DFT results

When tetragonal SrAuSi3 (I4mm, No. 107) is calculated with r2SCAN, the crystallographic density D_x is 6.31 g/cm³, the atomisation energy per atom is 4.22 eV per atom and the Fermi-level density of states is 0.24 per eV per atom.
When NaGe2MoO6 (C2/c) is calculated with r²SCAN+rVV10, the ΔE_f is -1.9 eV per atom.
We ran r²SCAN+rVV10 on tetragonal Ag2HgO2 (P41212, No. 92) and found that its magnetic moment is 0.0 Bohr magnetons per atom.
When monoclinic potassium tetraiodozincate (P21/m, No. 11) is calculated with HSE06, the calculated E_gap is 4.2 eV.
We ran r²SCAN+U on orthorhombic CdMn2O3 (Immm, No. 71) and found that its ΔE_f is -1.7 eV per atom.
When orthorhombic Re2CoRu (Pmm2, No. 25) is calculated with r2SCAN, the ΔE_f is 0.0 eV per atom.
We ran r2SCAN on orthorhombic lithium disilicate (Ccc2, No. 37) and found that its magnetic moment is 0.0 Bohr magnetons per atom.
When hexagonal HfRuP (P-62m, No. 189) is calculated with r2SCAN, the ΔE_f is -1.1 eV per atom.
When hexagonal AgMo3Te3 (P63/m, No. 176) is calculated with r2SCAN, the B_0 is 40 GPa.
When AuIn3Sb2Te2 (P-4m2) is calculated with r²SCAN+rVV10, the cell volume per atom is 34 A^3/atom.
Measurements on YCo5 (CaCu5 type, P6/mmm) find an ordered moment of 1.74 μB (for Co, neutron diffraction) and a saturation magnetisation of 1.095 T. We ran r2SCAN on orthorhombic YCo5 (Imma, No. 74) and found that its largest atom-resolved magnetic moment is 1.86 μ_B, its saturation magnetic polarisation J_s is 1.11 T, its abs(P(E_F)) is 61 % and its magnetic energy difference ΔE = E_other − E_FM (lowest-energy other order) is 84 meV per magnetic atom.
When tetragonal KInTe2 (I-4m2, No. 119) is calculated with HSEsol, the magnetic moment is 0.0 Bohr magnetons per atom.
We ran HSE06 on trigonal HfBe2C2 (P-3m1, No. 164) and found that its ΔE_f is -0.5 eV per atom.
When monoclinic CdMnWI7 (C2/m, No. 12) is calculated with r²SCAN+U+rVV10, the calculated min. direct gap is 2.34 eV.
When NaTl2MoF6 (Fm-3m) is calculated with PBE, the ΔE_f is -2.2 eV per atom.
We ran r2SCAN on BaTeSe (Ima2) and found that its crystallographic density D_x is 5.36 g/cm³, its ΔE vs. competing phases is 72 meV/atom and its atomisation energy per atom is 3.80 eV per atom.
We ran r²SCAN+rVV10 on NaLiBe2As2 (P-3m1) and found that its magnetic moment is 0.0 Bohr magnetons per atom.
When RbMgAlF6 (Imma) is calculated with r2SCAN, the ΔE_f is -3.7 eV per atom.
We ran r²SCAN+rVV10 on orthorhombic cesium strontium iodide (Cmcm, No. 63) and found that its modulus of rigidity (G) is 7 GPa and its modulus of elasticity is 18 GPa.
Experimentally, GaAsO4 (hexagonal, P3121) has a density of 4.2 g/cm³ (calculated from X-ray cell). When GaAsO4 (Cmcm) (no spin) is calculated with r²SCAN+U, the crystallographic density D_x is 5.18 g/cm³.
We ran r²SCAN+rVV10 on monoclinic W2ReTe3 (Pm, No. 6) and found that its cell volume per atom is 27 A^3/atom.
When triclinic Cs4Mo2O7(O2) (P1, No. 1) is calculated with r²SCAN+U, the cell volume per atom is 22 A^3/atom.
We ran r2SCAN on Rh2VGe (I4/mmm) and found that its crystallographic density D_x is 10.02 g/cm³, its ΔE vs. competing phases is -36 meV/atom, its atomisation energy per atom is 5.39 eV per atom and its Fermi-level density of states is 0.73 per eV per atom.
We ran PBE on tetragonal CsRh2Te2 (I4/mmm, No. 139) and found that its largest atom-resolved magnetic moment is 0.25 μ_B, its saturation magnetic polarisation J_s is 0.05 T, its abs(P(E_F)) is 10 % and its magnetic energy difference ΔE = E_other − E_FM (lowest-energy other order) is 0.0 meV per magnetic atom.